We ran r2SCAN+rVV10 on CeCd3As3 [Cmcm] and found that its distance between the nearest cadmium and arsenic atoms is 2.54 Å and its distance between the nearest cerium and arsenic atoms is 3.04 Å.